1. amorphous In2O3, O atom (bonded to 4 In; 3.44 Å from the defect) at interstitial H (charge -1; as a hydroxyl; nearest metals In at 2.4 Å, In at 2.5 Å, In at 2.6 Å, In at 2.8 Å and In at 3.1 Å): LAK on r2SCAN geometries (remark: such values missed their lab check; a learned potential made the glass; the structure isn't a minimum in HSE06; metals trap two of the electrons, and in HSE06 such forms are almost never as stable as charge +1; includes a lasting rearrangement of the glass) electric quadrupole coupling constant C_Q of the O-17 nucleus 2.77 MHz
2. zinc-blende GeSi (F-43m), Fe on Ge's site, ordered model, neutral: HSE (remark: from a small supercell, whose images affect the defect strongly) isotropic on-site force constant of Fe 14.9 eV/Å²
3. NH2/NH-terminated amorphous Si3N4 (4.3 NH2/nm², 4.3 NH/nm²), reaction N-H* + MoOF4 → N-MoOF3* + HF at a full inhibitor layer of acetylacetone (enol) (bound by Hacac + NH2* → C5H7O2* + NH3; 3.4 per nm²), supercell area of 1.16 nm²: HSE06-D3(BJ)//r2SCAN+rVV10 (remark: not checked against measurements; from a constrained structure, not a true saddle; its edge-sharing tetrahedra may be unusually reactive; one patch of a glass that a learned potential made; the slab has a lower form) ΔE‡ relative to the separated reactants 0.69 eV, activation energy E_a referenced to the adsorbed state 1.92 eV, shift of the transition-state energy by the inhibitor, inhibited less uninhibited surface, each at its best site 1.55 eV
4. slab model of the tetragonal ZrO2 (001) surface (P42/nmc, free-standing, 6 cation layers), indexed with a = 3.6 Å, b = 3.6 Å, c = 5.2 Å, coverage of 2 H2O per 26 Å² on each surface: one-shot HSE06 on r2SCAN+rVV10 orbitals and geometries (remark: not checked against measurements) relative energy of the parent bulk polymorph, referenced to bulk monoclinic P21/c 96.6 meV per cation
5. the aqueous cleavage of the Ge-Ge bond of GeH2(GeH3)-GeH3 (a cluster model of germanium) by water (helped by F⁻), 3 further explicit waters, etchant at 1 mol/L, direct path with no adduct: ωB97M-V/SMD//B3LYP-D4 (remark: this method missed its lab check; no saddle was found, so a constrained structure stands in for it) electronic energy of the first transition state relative to the separated reactants (Ge-O forms, Ge-Ge breaks and H transfer) 102.6 kJ/mol
6. amorphous HfO2 with 6.7 OH per nm², inhibitor layer of 2,2,6,6-tetramethyl-3,5-heptanedione (enol) (bound by Hthd + OH* → C11H19O2* + H2O), 1.19 nm² cell, 0.8 molecules per nm²: r2SCAN+rVV10 (remark: one patch of a glass that a learned potential made) fraction of the surface shadowed by the molecules' van der Waals spheres 0.46, largest pinhole diameter 5.1 Å, mean top-atom height of the adsorbed molecules above the surface 4.9 Å
7. gaseous SiI2: PBE0-D3(BJ) molecular dipole 0.63 D, energy of the highest occupied molecular orbital -7.15 eV, calculated E_LUMO − E_HOMO 3.88 eV, ZPVE 4.7 kJ/mol, S°_298 320 J/(mol K), strongest IR band position (harmonic) 347 cm⁻¹
8. Li adatom on a free-standing 1H-WS2 monolayer containing a single top-layer S vacancy, where the adatom comes to rest after approaching the upper face: r2SCAN+rVV10 atoms-in-molecules (AIM) charge on Li 0.91 e, atomic moment of lithium by Hirshfeld analysis 0.02 μB, N↑ − N↓ 1 μB, r_min(Li–W) 2.90 Å
9. Nb5Ni4P4 (I4/m, no. 87), relaxed using the r2SCAN functional: HSE06 + Boltzmann transport with a constant mean free path (remark: the same calculation in r2SCAN missed its lab check; a component's sign depends on the scattering that is assumed) ordinary R_H (B ∥ a, B → 0, 295 K) 2.40 ×10⁻¹⁰ m³/C, ordinary Hall resistivity per unit field ρ_H/B at 295 K for weak B along c (negative for electron-like conduction) 4.10 ×10⁻¹⁰ m³/C, ordinary ⟨R_H⟩ (295 K, B → 0, orientation average) 2.96 ×10⁻¹⁰ m³/C
10. gas-phase reaction Cd(OiPr)2 → Cd(OH)(OiPr) + propene: transition-state theory on ωB97M(2)//PBE0-D3(BJ) (remark: not checked against measurements) log10(k∞/s⁻¹) at 200 °C -13.9, log10(k∞/s⁻¹) at 300 °C -8.9, log10(k∞/s⁻¹) at 400 °C -5.5
11. gas-phase reaction RuF6 → RuF5 + F: a collision-limit estimate on r2SCAN-D4//PBE0-D3(BJ) (remark: not checked against measurements) log₁₀ of the upper-bound high-pressure-limit rate coefficient in s⁻¹ at 200 °C -8.5, log₁₀ of the upper-bound high-pressure-limit rate coefficient in s⁻¹ at 300 °C -4.0, log₁₀ of the upper-bound high-pressure-limit rate coefficient in s⁻¹ at 400 °C -0.8
12. amorphous Ga2O3, O atom (bonded to 3 Ga; 3.86 Å from the defect) at an O vacancy (charge 0; the missing O was bonded to 4 Ga; nearest metals Ga at 1.4 Å, Ga at 2.0 Å, Ga at 2.1 Å, Ga at 2.2 Å and Ga at 3.4 Å): r²SCAN (remark: such values missed their lab check; a learned potential made the glass) electric quadrupole coupling constant C_Q of the O-17 nucleus 5.36 MHz, asymmetry parameter η of the electric field gradient tensor 0.38
13. amorphous SiO2 with a surface OH density of 4.1 nm⁻², band of the Si-O stretch of OH bonded to Si (mixed with the motion of the slab's own bonds; bend of OH bonded to Si; one mode per cell) at the reacting site after the step O-H* + Si2Cl6 → O-Si(SiCl3)Cl2* + HCl (SiCl3 = trichlorosilyl), simulation cell of 1.5 nm²: rev-vdW-DF2 (remark: such values missed their lab check in r2SCAN+rVV10; one small patch, and a learned potential made the glass; the product may have lower forms; less sure, as it couples to atoms that were held) ν̃_harm 934 cm⁻¹
14. N-site Br substitutional in a freestanding hexagonal BN sheet: rev-vdW-DF2 (remark: a lower bound, as the guest's own compounds aren't counted; not checked against measurements) neutral-state formation energy at B-rich chemical potentials, with solid bromine as the Br source 2.70 eV, neutral-state formation energy at N-rich chemical potentials, with solid bromine as the Br source 5.25 eV
15. NiSi (nickel monosilicide) (Pnma, no. 62), free-standing 0.42 nm diameter [100] nanowire, 6 atoms per unit cell, composition Ni3Si3: r²SCAN (remark: partly reconstructed from the ideal cut) mean change in bond length after relaxation, relative to the as-cut structure -1.6 %, max. NW cross-sectional width (nucleus to nucleus) 3.3 Å
16. 1,4-di-tert-butyl-1,4-diazabutadiene adsorbed on hydroxylated α-Al2O3(0001), with 15.3 bridging OH per nm², coverage 0.73 per nm², intact: r2SCAN+rVV10 net QTAIM charge of the adsorbate 0.01 e, vacuum energy level shift on adsorption 0.05 eV